Simulation summary

* MgCd2Se3 (Cmc21, No. 36): r²SCAN+rVV10 net magnetization 0.0 μB per atom
* AuAlF8(001) (C2/m, No. 12): r²SCAN+rVV10 E_vac − E_VBM (semilocal DFT) 10.11 eV, semilocal EA 8.17 eV
* CsNd8Co8Si8 (Cmmm, No. 65): r²SCAN+rVV10 (remark: 4f moments left out) net magnetization 0.0 μB per atom
* TlRh3O6 (Cmmm): r²SCAN shear modulus 76 GPa, elastic modulus 204 GPa
* CaAl2ThO6 (Pmma, No. 51): HSE theoretical electronic band gap 6.0 eV
* Ca4Bi9CdSbO30 (P3): r²SCAN+rVV10 crystallographic density Dx 7.13 g/cc, E_compound − E_competing phases 48 meV/atom, cohesion energy 4.19 eV per atom
* K2NaSiH3S2 (I4cm, No. 108): HSEsol average volume per atom 20 A^3/atom
* Rb3Ba10Cu2Nb15O50 (P2/m, No. 10): r²SCAN bulk modulus B0 81 GPa
* SrY15In15SiO48 (P1): HSE average volume per atom 13 A^3/atom
* RhZnSb(331) (Fm-3m, No. 225): r²SCAN+rVV10 surface energy per unit area 1.2 J m-2
* Pt2Ti4N3 (P-3m1, No. 164): r²SCAN net magnetization 0.0 μB per atom
* SrZr4SbN2 (Cmcm, No. 63), He_i: r²SCAN binding energy of a single interstitial He atom -0.63 eV, relaxation volume of one He interstitial 4.3 Å^3, difference in total cell magnetic moment (with minus without one interstitial He atom) 0.00 μ_B
* Ba2Sr6YbS9 (P-31m, No. 162): r²SCAN+rVV10 crystallographic density Dx 4.19 g/cc, E_compound − E_competing phases 34 meV/atom, cohesion energy 5.01 eV per atom
* AlSi2C2N (P63mc, No. 186): r²SCAN theoretical electronic band gap 3.3 eV
* SrLaMg2O3F3 (Pmc21, No. 26): r²SCAN+U, scaled to measurement photoluminescence (PL) emission energy of divalent manganese from r2SCAN with a Hubbard U correction 1.79 eV
* BaB4N5H (P21/c, No. 14): r²SCAN elongation of the Wulff polyhedron 2.48, flatness of the crystal's equilibrium form 1.46, largest {hkl} Wulff area fraction 31 %, weighted surface energy of the Wulff shape 0.57 J m-2, formation energy of a 5 nm nanoparticle -1.128 eV per atom, Wulff shape sphericity Ψ 0.74
* Cd4B6O13 (I-43m, No. 217): r²SCAN hole self-trapping energy 0.72 eV, hole polaron level above the VBM 1.88 eV
* PbMgO3 (R3c, No. 161): HSE theoretical min. direct gap 2.10 eV
* KHfTi2N4 (R3m, No. 160): r²SCAN crystallographic density Dx 6.43 g/cc, E_compound − E_competing phases 73 meV/atom, cohesion energy 6.02 eV per atom, electronic density of states at the Fermi level N(EF) 0.32 per eV per atom
* K8Bi3Pa5O24 (P4/m, No. 83): r²SCAN crystallographic density Dx 6.57 g/cc, E_compound − E_competing phases 19 meV/atom, cohesion energy 5.41 eV per atom
* Ca3Ga (Cmcm, No. 63): r²SCAN maximum local magnetic moment 0.08 μ_B, net magnetization 0.02 T, Fermi-level spin polarization magnitude 30 %, energy of the lowest non-ferromagnetic order relative to the ferromagnetic state 43 meV per magnetic atom
* B3AsP2(010) (Cc, No. 9): r²SCAN VBM depth below vacuum 5.6 eV
* Ca2Cd15Al2Si6O32 (P-1, No. 2), neutral V_Cd, cadmium chemical potential at its upper limit: r²SCAN energy of formation 2.9 eV
* LaYCoAlO6 (P21): r²SCAN bulk modulus B0 201 GPa
* W9Tc11Zn3Si37 (P4, No. 75): r²SCAN bulk modulus B0 228 GPa
* Cs3K2Mg4F13 (I4/mmm, No. 139): r²SCAN+rVV10 net magnetization 0.0 μB per atom
* MgV3O7 (Pnma): r²SCAN+U (remark: the magnetic order is undecided) maximum local magnetic moment 0.72 μ_B, net magnetization 0.00 T, energy of the lowest non-ferromagnetic order relative to the ferromagnetic state 0.0 meV per magnetic atom
* tantalum dioxyfluoride (R32, No. 155): r²SCAN average volume per atom 16 A^3/atom
* magnesium tantalate(10-12) (P-31m, No. 162): r²SCAN surface energy per unit area 0.8 J m-2
* K3B6O10Br (R3m, No. 160): r²SCAN bulk modulus B0 58 GPa
* Pd3Au3Zn2Ga2Al2(01-13) (P-3m1, No. 164): r²SCAN surface energy per unit area 1.0 J m-2
* NiAs-type CrSb (P63/mmc), (10-12) surface: r²SCAN adsorption energy of intact NH3 (r²SCAN) -1.21 eV